First-principles data

A W atom (in C5O5W; bonded to 5 C, and to Ti of the surface) of the adsorbed product of the step W(CO)6 → W(CO)5* + CO* on pristine TiN (100) facet (coverage 0.86 × 10¹⁴ cm⁻²) was studied in PBEsol ΔSCF on r²SCAN+rVV10 geometries (remark: its lab check passed, but had no case like this; the program warned about the relaxation's electronic state; its calibration, in a metal, may not carry over; the product may have lower forms; less sure for a transition metal in a compound), where its W 4f7/2 BE (vs. EF, one-point calibration to experiment) equals 31.15 eV.
Within PBEsol ΔSCF on r²SCAN+rVV10 geometries, a surface W atom (bonded to 10 W, and to C of the adsorbate; level with the adsorbate-free surface's top heavy atom) beside the adsorbed product of the step Et* → CH2=CH2* + H* (earlier: Et is adsorbed alone) on bare W(110) surface (coverage 0.88 × 10¹⁴ cm⁻²) (remark: its lab check passed, but had no case like this; the product may have lower forms) is found to have a W 4f7/2 BE (vs. EF, one-point calibration to experiment) of 31.28 eV and a W 4f7/2 core-level shift with respect to the substrate line of -0.11 eV.